{"formula": "the gas-phase dissociative electron attachment e⁻ + V(SiH3)Cl3 → V(SiH3)Cl2⁻ + Cl", "xc": "ωB97M-V//ωB97X-D3(BJ)", "remark": "not checked against measurements; unsure, as CCSD(T) disagrees", "reaction threshold energy from thermochemistry at 0 K [eV]": 0.48}
{"formula": "electron-impact dissociative attachment of PtF6 gas forming PtF5 and F⁻", "xc": "PBE0-D3(BJ)//ωB97X-D3(BJ)", "remark": "not checked against measurements", "reaction threshold energy from thermochemistry at 0 K [eV]": -1.04}
{"formula": "the gas-phase dissociative ionization e⁻ + SbH2I → SbHI + H⁺ + 2 e⁻", "xc": "B2GP-PLYP-D3(BJ)//ωB97X-D3(BJ)", "remark": "not checked against measurements", "reaction threshold energy from thermochemistry at 0 K [eV]": 16.15}
{"formula": "the gas-phase dissociative ionization e⁻ + AlMe2Et → AlMe2 + C2H5⁺ + 2 e⁻", "xc": "PBE0-D3(BJ)//ωB97X-D3(BJ)", "remark": "not checked against measurements", "reaction threshold energy from thermochemistry at 0 K [eV]": 11.26}
{"formula": "gas-phase dissociative electron attachment e⁻ + Rh(CO)(PMe3) → Rh(PMe3)⁻ + CO", "xc": "B2GP-PLYP-D3(BJ)//ωB97X-D3(BJ)", "remark": "not checked against measurements", "reaction threshold energy from thermochemistry at 0 K [eV]": 1.28}
{"formula": "gas-phase DEA pathway of AlH(CF3) with AlH⁻ as the ionic fragment and CF3 as the neutral fragment", "xc": "CCSD(T)//ωB97X-D3(BJ)", "remark": "not checked against measurements", "reaction threshold energy from thermochemistry at 0 K [eV]": 1.66}
{"formula": "the gas-phase dissociative electron attachment e⁻ + ScCl3(NHMe2) → ScCl2(NHMe2)⁻ + Cl", "xc": "B2GP-PLYP-D3(BJ)//ωB97X-D3(BJ)", "remark": "not checked against measurements; a ground state's spin is unsure", "reaction threshold energy from thermochemistry at 0 K [eV]": 5.29}
{"formula": "gas-phase ion-pair formation e⁻ + Si(OH)2(OEt)2 → Si(OH)(OEt)2⁺ + OH⁻ + e⁻", "xc": "B2GP-PLYP-D3(BJ)//ωB97X-D3(BJ)", "remark": "not checked against measurements", "reaction threshold energy from thermochemistry at 0 K [eV]": 10.07}
{"formula": "gas-phase ion-pair formation e⁻ + SiMe2(SiMe3) → SiMe2⁻ + SiMe3⁺ + e⁻", "xc": "r²SCAN-D4//ωB97X-D3(BJ)", "remark": "not checked against measurements", "reaction threshold energy from thermochemistry at 0 K [eV]": 8.15}
{"formula": "gas-phase dissociative electron attachment e⁻ + MoCp(allyl) → MoCp⁻ + allyl", "xc": "r²SCAN-D4//ωB97X-D3(BJ)", "remark": "not checked against measurements; a ground state's spin is unsure", "reaction threshold energy from thermochemistry at 0 K [eV]": 2.37}
{"formula": "gas-phase dissociative ionization e⁻ + GaH2(OiPr) → GaH2 + OiPr⁺ (rearranged) + 2 e⁻", "xc": "B2GP-PLYP-D3(BJ)//ωB97X-D3(BJ)", "remark": "not checked against measurements", "reaction threshold energy from thermochemistry at 0 K [eV]": 9.77}
{"formula": "the gas-phase dissociative ionization e⁻ + PH2Br → PHBr⁺ + H + 2 e⁻", "xc": "PBE0-D3(BJ)//ωB97X-D3(BJ)", "remark": "not checked against measurements", "reaction threshold energy from thermochemistry at 0 K [eV]": 12.16}
{"formula": "dissociative electron attachment to gas-phase SbO yielding O⁻ and Sb", "xc": "PBE0-D3(BJ)//ωB97X-D3(BJ)", "remark": "not checked against measurements", "reaction threshold energy from thermochemistry at 0 K [eV]": 2.65}
{"formula": "the gas-phase dissociative electron attachment e⁻ + Y(SH)2 → Y(SH) + SH⁻", "xc": "r²SCAN-D4//ωB97X-D3(BJ)", "remark": "not checked against measurements", "reaction threshold energy from thermochemistry at 0 K [eV]": 1.74}
{"formula": "dissociative electron attachment to gas-phase BCl2(NCO) forming NCO⁻ and BCl2", "xc": "B2GP-PLYP-D3(BJ)//ωB97X-D3(BJ)", "remark": "not checked against measurements", "reaction threshold energy from thermochemistry at 0 K [eV]": 2.16}
{"formula": "gas-phase ion-pair formation e⁻ + MeN=CH2 → H2CN⁺ (rearranged) + CH3⁻ + e⁻", "case": "parent molecule: N-methylmethanimine", "xc": "PBE0-D3(BJ)//ωB97X-D3(BJ)", "remark": "not checked against measurements", "reaction threshold energy from thermochemistry at 0 K [eV]": 10.68}
{"formula": "dissociative ionization of gaseous V(SiH3)Cl3 by electron impact to give VCl3 + SiH3⁺ + 2 e⁻", "xc": "CCSD(T)//ωB97X-D3(BJ)", "remark": "not checked against measurements; some of this molecule's thresholds have a large triples correction", "reaction threshold energy from thermochemistry at 0 K [eV]": 9.65}
{"formula": "the gas-phase dissociative electron attachment e⁻ + PH(OMe) → PH⁻ + OCH3", "xc": "PBE0-D3(BJ)//ωB97X-D3(BJ)", "remark": "not checked against measurements", "reaction threshold energy from thermochemistry at 0 K [eV]": 2.24}
{"formula": "electron-impact fragmentation of YO(OH) gas into the cation Y(OH)⁺ and the atomic anion O⁻", "xc": "PBE0-D3(BJ)//ωB97X-D3(BJ)", "remark": "not checked against measurements", "reaction threshold energy from thermochemistry at 0 K [eV]": 10.77}
{"formula": "gas-phase ion-pair formation e⁻ + BMe2(PH3) → BMe(PH3)⁺ (rearranged) + CH3⁻ + e⁻", "xc": "B2GP-PLYP-D3(BJ)//ωB97X-D3(BJ)", "remark": "not checked against measurements; a structure keeps a stray imaginary mode", "reaction threshold energy from thermochemistry at 0 K [eV]": 9.56}
{"formula": "the gas-phase dissociative electron attachment e⁻ + TiF4(NCMe) → TiF4⁻ + MeCN", "case": "NCMe: acetonitrile", "xc": "PBE0-D3(BJ)//ωB97X-D3(BJ)", "remark": "not checked against measurements", "reaction threshold energy from thermochemistry at 0 K [eV]": -1.07}
{"formula": "gas-phase ion-pair formation e⁻ + SnCp2 → SnCp⁺ + Cp⁻ + e⁻", "xc": "B2GP-PLYP-D3(BJ)//ωB97X-D3(BJ)", "remark": "not checked against measurements", "reaction threshold energy from thermochemistry at 0 K [eV]": 6.14}
{"formula": "gas-phase ion-pair formation e⁻ + CH2=CMeCOOMe → CH3C(CH2)CO2⁻ + CH3⁺ + e⁻", "case": "parent molecule: methyl methacrylate", "xc": "PBE0-D3(BJ)//ωB97X-D3(BJ)", "remark": "not checked against measurements", "reaction threshold energy from thermochemistry at 0 K [eV]": 10.33}
{"formula": "the gas-phase dissociative electron attachment e⁻ + InH(NMe2)2 → In(NMe2)2⁻ + H", "xc": "B2GP-PLYP-D3(BJ)//ωB97X-D3(BJ)", "remark": "not checked against measurements", "reaction threshold energy from thermochemistry at 0 K [eV]": 0.86}
{"formula": "gas-phase dissociative electron attachment e⁻ + ZnMe(NHtBu) → Zn(NHtBu) + CH3⁻", "xc": "ωB97M-V//ωB97X-D3(BJ)", "remark": "not checked against measurements", "reaction threshold energy from thermochemistry at 0 K [eV]": 3.24}
{"formula": "the gas-phase dissociative electron attachment e⁻ + NbO(OMe) → Nb(OMe)⁻ + O", "xc": "ωB97M-V//ωB97X-D3(BJ)", "remark": "not checked against measurements", "reaction threshold energy from thermochemistry at 0 K [eV]": 6.71}
{"formula": "gas-phase dissociative ionization e⁻ + SiF4(py) → SiF4⁺ + pyridine + 2 e⁻", "case": "py: pyridine", "xc": "B2GP-PLYP-D3(BJ)//ωB97X-D3(BJ)", "remark": "not checked against measurements", "reaction threshold energy from thermochemistry at 0 K [eV]": 15.73}
{"formula": "gas-phase dissociative ionization e⁻ + C6H5I → C6H4I⁺ (SMILES Ic1[c]cccc1) + H + 2 e⁻", "case": "parent molecule: iodobenzene", "xc": "B2GP-PLYP-D3(BJ)//ωB97X-D3(BJ)", "remark": "this method's mean absolute error is over its lab check's limit", "reaction threshold energy from thermochemistry at 0 K [eV]": 13.04}
{"formula": "gas-phase DEA pathway of Ir(SiH3)(CO)2 with Ir(SiH3)(CO)⁻ as the ionic fragment and CO as the neutral fragment", "xc": "B2GP-PLYP-D3(BJ)//ωB97X-D3(BJ)", "remark": "not checked against measurements; includes a large, rough spin-orbit shift", "reaction threshold energy from thermochemistry at 0 K [eV]": 0.16}
{"formula": "gas-phase ion-pair formation e⁻ + Ti(NMe2)2(OH)2 → Ti(NMe2)(OH)2⁺ + NMe2⁻ + e⁻", "xc": "r²SCAN-D4//ωB97X-D3(BJ)", "remark": "not checked against measurements", "reaction threshold energy from thermochemistry at 0 K [eV]": 9.04}
{"formula": "ionizing collision of an electron with a free CF3CH2CHF2 molecule producing CHF2CH2CF2 + F⁺ + 2e", "case": "parent molecule: 1,1,1,3,3-pentafluoropropane", "xc": "r²SCAN-D4//ωB97X-D3(BJ)", "reaction threshold energy from thermochemistry at 0 K [eV]": 22.76}
{"formula": "gas-phase dissociative electron attachment e⁻ + ZnEt(NHtBu) → Zn(NHtBu)⁻ + C2H5", "xc": "r²SCAN-D4//ωB97X-D3(BJ)", "remark": "not checked against measurements", "reaction threshold energy from thermochemistry at 0 K [eV]": 1.52}